DFT results

transition-state theory on rev-vdW-DF2//r2SCAN+rVV10 (no better than guessing on published processes) predicts that the initial uptake of MoF6 with no inhibitor on TiN(111), with a full layer of NH in the places of the next N versus amorphous Si3N4 with 4.3 NH2 and 4.3 NH per nm² (precursor gas at 10 Pa) (remark: this method missed its lab check on sticking probabilities; first steps on ideal surfaces, not a film's selectivity; one patch of a glass that a learned potential made; the limits are for a further step that takes 1 s or no time; the slab has a lower form; this approach missed its lab check on selectivity; uptake on NH-covered TiN may be too high) has a lower limit of log10 of the uptake rate on NH-covered TiN over that on Si3N4 (250 °C) of -3.3, a lower limit of log10 of the uptake rate on NH-covered TiN over that on Si3N4 (400 °C) of -2.3, a upper limit of log10 of the uptake rate on NH-covered TiN over that on Si3N4 (250 °C) of 2.2 and a upper limit of log10 of the uptake rate on NH-covered TiN over that on Si3N4 (400 °C) of 2.9.